Formula	Space group	Method	Remark	Magnetic moment per atom [Bohr magnetons per atom]
elpasolite InKRb2F6	-	r²SCAN	-	0.00
CuCrVS4	Imma	r²SCAN	-	0.58
Zn2InGaO5	P63/mmc	r²SCAN	-	0.00
Ti5Mo3	C2/m	r²SCAN+rVV10	the magnetic order is undecided	0.00